Calculated properties

When BCl3 adsorbed on Si₀.₅Ge₀.₅(100)-(2×1):Cl (1 Cl per dimer atom) (surface cell area 1.22 nm²) is calculated with optB88-vdW//r²SCAN+rVV10 (remark: not checked against measurements; one random arrangement of the alloy), the molecular adsorption energy (negative if bound) is -0.34 eV.